DFT results

the gas-phase protolysis Co(tmeda)Cl2 + H2O2 → Co(tmeda)(OOH)Cl + HCl, tmeda: tetramethylethylenediamine by ωB97X-D3(BJ) => Co-O bond length in the first product (bond formed by the reaction) 1.86 Å, Co–O Mayer bond order in the first product (new bond) 0.85, Hirshfeld charge of Co in the first product 0.26 e, newly formed H–Cl bond distance in product 2 1.28 Å, Mayer bond order of the new H-Cl bond in the second product 0.99
the product complex of the gas-phase ligand exchange Co(acac)2 + BCl3 → Co(acac)Cl + BCl2OC(CH3)(CHC(CH3)(O)), quartet; acac: acetylacetonate by ωB97X-D3(BJ) => length of the Co–O bond that is cleaved in the reaction 3.01 Å, Co-O Mayer bond order (bond broken by the reaction) 0.00, length of the B–Cl bond that is cleaved in the reaction 3.80 Å, B-Cl Mayer bond order (bond broken by the reaction) 0.03, d(Co–Cl) for the bond formed by the reaction 2.22 Å, cobalt-chlorine bond order from Mayer analysis for the bond that the reaction forms 0.77